First-principles data

silicon, Niᵢ defect, in the lowest-lying minimum on its diffusion path by r2SCAN (remark: a rival form or path lies close; this method missed its lab check) → lowest principal elastic dipole moment at charge 0 (positive sign: defect expands the lattice) 1.9 eV, intermediate eigenvalue of the elastic dipole tensor in charge state 0 (positive for lattice expansion) 1.9 eV, elastic dipole tensor, max. principal value (q = 0, > 0 for expansion) 4.0 eV
rutile GeO2 (space group P42/mnm), Al on Ge's site, in its lowest form at each charge by HSE06 (remark: the supercell may bias an open shell's anisotropy; not checked against measurements) → lowest principal elastic dipole moment at charge 0 (positive sign: defect expands the lattice) -1.0 eV, intermediate eigenvalue of the elastic dipole tensor in charge state 0 (positive for lattice expansion) 0.5 eV, elastic dipole tensor, max. principal value (q = 0, > 0 for expansion) 3.5 eV
baddeleyite (zirconium dioxide), (Va(O)–Va(Zr)) defect complex, energetically preferred configuration in each charge state by HSE06 (remark: the supercell may bias an open shell's anisotropy; not checked against measurements) → lowest eigenvalue of the elastic dipole tensor in charge state -3, with the Fermi level at the VBM (positive for lattice expansion) 0.0 eV, middle of the three eigenvalues of the elastic dipole P, charge state q = -3, Fermi level pinned at the VBM, P > 0 for expansion 2.5 eV, maximum eigenvalue of the elastic dipole tensor P_ij for q = -3 and E_F = E_VBM (positive = expansive) 14.8 eV
rhodium metal, (W(Rh)–Va(Rh)) defect complex, in the lowest-lying minimum on its diffusion path by RPBE (remark: a rival form or path lies close; the same calculation in PBEsol missed its lab check) → lowest eigenvalue of the elastic dipole tensor (positive for lattice expansion) -4.7 eV, intermediate principal elastic dipole component (sign convention: positive = expansive) -4.7 eV, largest eigenvalue of the defect force-dipole tensor (positive when the defect expands the lattice) -4.5 eV
θ-CuAl2 (space group I4/mcm), Mn on Al's site by RPBE (remark: not checked against measurements) → lowest eigenvalue of the elastic dipole tensor (positive for lattice expansion) -2.7 eV, intermediate principal elastic dipole component (sign convention: positive = expansive) -1.7 eV, largest eigenvalue of the defect force-dipole tensor (positive when the defect expands the lattice) 0.3 eV
cubic yttria (space group Ia3̄, no. 206), (F(O)–N(O)) defect complex, energetically preferred configuration in each charge state by DD-r2SCAN (remark: the pair may not be bound; the supercell may bias an open shell's anisotropy; not checked against measurements) → lowest eigenvalue of the elastic dipole tensor in charge state +3, with the Fermi level at the VBM (positive for lattice expansion) 1.6 eV, middle of the three eigenvalues of the elastic dipole P, charge state q = +3, Fermi level pinned at the VBM, P > 0 for expansion 7.2 eV, maximum eigenvalue of the elastic dipole tensor P_ij for q = +3 and E_F = E_VBM (positive = expansive) 12.6 eV
beta-silicon nitride, Crᵢ defect, in the lowest-lying minimum on its diffusion path by HSE06 (remark: the supercell may bias an open shell's anisotropy; not checked against measurements) → lowest eigenvalue of the elastic dipole tensor in charge state +2, with the Fermi level at the VBM (positive for lattice expansion) 0.3 eV, middle of the three eigenvalues of the elastic dipole P, charge state q = +2, Fermi level pinned at the VBM, P > 0 for expansion 0.8 eV, maximum eigenvalue of the elastic dipole tensor P_ij for q = +2 and E_F = E_VBM (positive = expansive) 9.9 eV
zircon-type hafnium orthosilicate, La(Hf) defect, energetically preferred configuration in each charge state by HSEsol (remark: the supercell may bias an open shell's anisotropy; not checked against measurements) → lowest principal elastic dipole moment at charge 0 (positive sign: defect expands the lattice) 24.0 eV, intermediate eigenvalue of the elastic dipole tensor in charge state 0 (positive for lattice expansion) 27.7 eV, elastic dipole tensor, max. principal value (q = 0, > 0 for expansion) 31.5 eV
zinc blende Si₀.₅Ge₀.₅, Pt(Si) defect, ordered phase of the alloy, minimum-energy defect configuration at each q by DD-r2SCAN (remark: the spin is unsure; not checked against measurements) → lowest eigenvalue of the elastic dipole tensor in charge state -1, with the Fermi level at the VBM (positive for lattice expansion) -6.2 eV, middle of the three eigenvalues of the elastic dipole P, charge state q = -1, Fermi level pinned at the VBM, P > 0 for expansion -0.3 eV, maximum eigenvalue of the elastic dipole tensor P_ij for q = -1 and E_F = E_VBM (positive = expansive) 8.9 eV
4H-silicon carbide, Nᵢ defect, energetically preferred configuration in each charge state by DD-r2SCAN (remark: not checked against measurements) → lowest eigenvalue of the elastic dipole tensor in charge state +1, with the Fermi level at the VBM (positive for lattice expansion) 7.7 eV, middle of the three eigenvalues of the elastic dipole P, charge state q = +1, Fermi level pinned at the VBM, P > 0 for expansion 9.8 eV, maximum eigenvalue of the elastic dipole tensor P_ij for q = +1 and E_F = E_VBM (positive = expansive) 28.2 eV
aluminum nitride, (Si(Al)–Va(Al)) defect complex, energetically preferred configuration in each charge state by DD-r2SCAN (remark: not checked against measurements) → lowest eigenvalue of the elastic dipole tensor in charge state -1, with the Fermi level at the VBM (positive for lattice expansion) -5.9 eV, middle of the three eigenvalues of the elastic dipole P, charge state q = -1, Fermi level pinned at the VBM, P > 0 for expansion 3.7 eV, maximum eigenvalue of the elastic dipole tensor P_ij for q = -1 and E_F = E_VBM (positive = expansive) 7.8 eV
cassiterite (stannic oxide), Ru(Sn) defect, energetically preferred configuration in each charge state by r2SCAN (remark: the supercell may bias an open shell's anisotropy; not checked against measurements) → lowest eigenvalue of the elastic dipole tensor in charge state +1, with the Fermi level at the VBM (positive for lattice expansion) -8.7 eV, middle of the three eigenvalues of the elastic dipole P, charge state q = +1, Fermi level pinned at the VBM, P > 0 for expansion -7.2 eV, maximum eigenvalue of the elastic dipole tensor P_ij for q = +1 and E_F = E_VBM (positive = expansive) -3.7 eV
anatase TiO2 (space group I41/amd), Al on Ti's site next to a vacancy of O, in its lowest form at each charge by DD-r2SCAN (remark: not checked against measurements) → lowest eigenvalue of the elastic dipole tensor in charge state +1, with the Fermi level at the VBM (positive for lattice expansion) -2.7 eV, middle of the three eigenvalues of the elastic dipole P, charge state q = +1, Fermi level pinned at the VBM, P > 0 for expansion 5.2 eV, maximum eigenvalue of the elastic dipole tensor P_ij for q = +1 and E_F = E_VBM (positive = expansive) 9.3 eV
zinc blende boron nitride, Va(B) defect, energetically preferred configuration in each charge state by r2SCAN (remark: not checked against measurements) → lowest eigenvalue of the elastic dipole tensor in charge state -1, with the Fermi level at the VBM (positive for lattice expansion) 1.0 eV, middle of the three eigenvalues of the elastic dipole P, charge state q = -1, Fermi level pinned at the VBM, P > 0 for expansion 1.8 eV, maximum eigenvalue of the elastic dipole tensor P_ij for q = -1 and E_F = E_VBM (positive = expansive) 9.2 eV
gold, (Ge(Au)–Va(Au)) defect complex, in the lowest-lying minimum on its diffusion path by r2SCAN (remark: a rival form or path lies close; the same calculation in PBEsol missed its lab check) → lowest eigenvalue of the elastic dipole tensor (positive for lattice expansion) -7.3 eV, intermediate principal elastic dipole component (sign convention: positive = expansive) -7.2 eV, largest eigenvalue of the defect force-dipole tensor (positive when the defect expands the lattice) -6.5 eV
ordered Hf₀.₅Zr₀.₅O₂ (space group Pc, no. 7), (Va(O)–Hᵢ) defect complex, ordered phase of the alloy, minimum-energy defect configuration at each q by r2SCAN (remark: the supercell may bias an open shell's anisotropy; not checked against measurements) → lowest eigenvalue of the elastic dipole tensor in charge state -2, with the Fermi level at the VBM (positive for lattice expansion) -4.4 eV, middle of the three eigenvalues of the elastic dipole P, charge state q = -2, Fermi level pinned at the VBM, P > 0 for expansion 2.0 eV, maximum eigenvalue of the elastic dipole tensor P_ij for q = -2 and E_F = E_VBM (positive = expansive) 11.4 eV
alpha-Al2O3 (space group R-3c), interstitial Ge, in the lowest form on its migration path by r2SCAN (remark: not checked against measurements) → lowest principal elastic dipole moment at charge 0 (positive sign: defect expands the lattice) 46.0 eV, intermediate eigenvalue of the elastic dipole tensor in charge state 0 (positive for lattice expansion) 46.0 eV, elastic dipole tensor, max. principal value (q = 0, > 0 for expansion) 54.6 eV
wurtzite ZnO (space group P63mc), Si on Zn's site next to a vacancy of Zn, in its lowest form at each charge by DD-r2SCAN (remark: not checked against measurements) → lowest eigenvalue of the elastic dipole tensor in charge state +1, with the Fermi level at the VBM (positive for lattice expansion) -1.7 eV, middle of the three eigenvalues of the elastic dipole P, charge state q = +1, Fermi level pinned at the VBM, P > 0 for expansion -1.0 eV, maximum eigenvalue of the elastic dipole tensor P_ij for q = +1 and E_F = E_VBM (positive = expansive) 2.8 eV
A-type lanthana, Y(La) defect, energetically preferred configuration in each charge state by HSEsol (remark: not checked against measurements) → lowest principal elastic dipole moment at charge 0 (positive sign: defect expands the lattice) -6.7 eV, intermediate eigenvalue of the elastic dipole tensor in charge state 0 (positive for lattice expansion) -6.7 eV, elastic dipole tensor, max. principal value (q = 0, > 0 for expansion) -4.5 eV
HfO2 (space group Pca21), Sr on Hf's site, in its lowest form at each charge by DD-r2SCAN (remark: not checked against measurements) → lowest eigenvalue of the elastic dipole tensor in charge state -2, with the Fermi level at the VBM (positive for lattice expansion) 16.1 eV, middle of the three eigenvalues of the elastic dipole P, charge state q = -2, Fermi level pinned at the VBM, P > 0 for expansion 21.7 eV, maximum eigenvalue of the elastic dipole tensor P_ij for q = -2 and E_F = E_VBM (positive = expansive) 28.1 eV
gallium(III) nitride, Hg(Ga) defect, energetically preferred configuration in each charge state by DD-r2SCAN (remark: not checked against measurements) → lowest principal elastic dipole moment at charge 0 (positive sign: defect expands the lattice) 9.6 eV, intermediate eigenvalue of the elastic dipole tensor in charge state 0 (positive for lattice expansion) 14.2 eV, elastic dipole tensor, max. principal value (q = 0, > 0 for expansion) 15.4 eV
germanium, (As(Ge)–B(Ge)) defect complex, energetically preferred configuration in each charge state by DD-r2SCAN → lowest principal elastic dipole moment at charge 0 (positive sign: defect expands the lattice) -9.8 eV, intermediate eigenvalue of the elastic dipole tensor in charge state 0 (positive for lattice expansion) -9.8 eV, elastic dipole tensor, max. principal value (q = 0, > 0 for expansion) -9.5 eV
carbon (space group Fd3̄m, no. 227), Cd(C) defect, energetically preferred configuration in each charge state by HSE06 → lowest eigenvalue of the elastic dipole tensor in charge state -1, with the Fermi level at the VBM (positive for lattice expansion) 36.4 eV, middle of the three eigenvalues of the elastic dipole P, charge state q = -1, Fermi level pinned at the VBM, P > 0 for expansion 49.3 eV, maximum eigenvalue of the elastic dipole tensor P_ij for q = -1 and E_F = E_VBM (positive = expansive) 49.3 eV
fluorite-type cobalt disilicide (space group Fm3̄m, no. 225), B(Si) defect by RPBE (remark: not checked against measurements) → lowest eigenvalue of the elastic dipole tensor (positive for lattice expansion) -9.3 eV, intermediate principal elastic dipole component (sign convention: positive = expansive) -4.5 eV, largest eigenvalue of the defect force-dipole tensor (positive when the defect expands the lattice) -4.5 eV
alpha-quartz silicon dioxide (space group P3₂21, no. 154), (S(O)–Va(O)) defect complex, in the lowest-lying minimum on its diffusion path by r2SCAN (remark: a rival form or path lies close; not checked against measurements) → lowest principal elastic dipole moment at charge 0 (positive sign: defect expands the lattice) -6.7 eV, intermediate eigenvalue of the elastic dipole tensor in charge state 0 (positive for lattice expansion) 2.7 eV, elastic dipole tensor, max. principal value (q = 0, > 0 for expansion) 11.1 eV
cubic zinc sulphide, (Hᵢ–Hᵢ) defect complex, energetically preferred configuration in each charge state by HSE06 (remark: the pair may not be bound; not checked against measurements) → lowest eigenvalue of the elastic dipole tensor in charge state +2, with the Fermi level at the VBM (positive for lattice expansion) 12.7 eV, middle of the three eigenvalues of the elastic dipole P, charge state q = +2, Fermi level pinned at the VBM, P > 0 for expansion 13.0 eV, maximum eigenvalue of the elastic dipole tensor P_ij for q = +2 and E_F = E_VBM (positive = expansive) 16.1 eV
alpha-molybdenum disilicide, Sn(Mo) defect by r2SCAN (remark: not checked against measurements) → lowest eigenvalue of the elastic dipole tensor (positive for lattice expansion) 6.1 eV, intermediate principal elastic dipole component (sign convention: positive = expansive) 21.1 eV, largest eigenvalue of the defect force-dipole tensor (positive when the defect expands the lattice) 21.1 eV
CuAu-I ordered In₀.₅Ga₀.₅As, Mnᵢ defect, atomically ordered alloy, minimum-energy site along the migration pathway by r2SCAN (remark: not checked against measurements) → lowest eigenvalue of the elastic dipole tensor in charge state +2, with the Fermi level at the VBM (positive for lattice expansion) 5.1 eV, middle of the three eigenvalues of the elastic dipole P, charge state q = +2, Fermi level pinned at the VBM, P > 0 for expansion 9.4 eV, maximum eigenvalue of the elastic dipole tensor P_ij for q = +2 and E_F = E_VBM (positive = expansive) 9.4 eV
gallium(III) arsenide, (As(Ga)–Va(Ga)) defect complex, energetically preferred configuration in each charge state by HSE06 → lowest principal elastic dipole moment at charge 0 (positive sign: defect expands the lattice) -9.7 eV, intermediate eigenvalue of the elastic dipole tensor in charge state 0 (positive for lattice expansion) -4.5 eV, elastic dipole tensor, max. principal value (q = 0, > 0 for expansion) -3.1 eV
L12 scandium trialuminide, Ga(Al) defect by r2SCAN (remark: not checked against measurements) → lowest eigenvalue of the elastic dipole tensor (positive for lattice expansion) -0.6 eV, intermediate principal elastic dipole component (sign convention: positive = expansive) -0.6 eV, largest eigenvalue of the defect force-dipole tensor (positive when the defect expands the lattice) -0.3 eV
hcp cobalt, Y(Co) defect by RPBE (remark: this method missed its lab check) → lowest eigenvalue of the elastic dipole tensor (positive for lattice expansion) 16.7 eV, intermediate principal elastic dipole component (sign convention: positive = expansive) 16.7 eV, largest eigenvalue of the defect force-dipole tensor (positive when the defect expands the lattice) 19.7 eV
sinoite (disilicon dinitride oxide), Cu(Si) defect, energetically preferred configuration in each charge state by HSE06 (remark: the supercell may bias an open shell's anisotropy; not checked against measurements) → lowest eigenvalue of the elastic dipole tensor in charge state -2, with the Fermi level at the VBM (positive for lattice expansion) 8.6 eV, middle of the three eigenvalues of the elastic dipole P, charge state q = -2, Fermi level pinned at the VBM, P > 0 for expansion 11.1 eV, maximum eigenvalue of the elastic dipole tensor P_ij for q = -2 and E_F = E_VBM (positive = expansive) 17.9 eV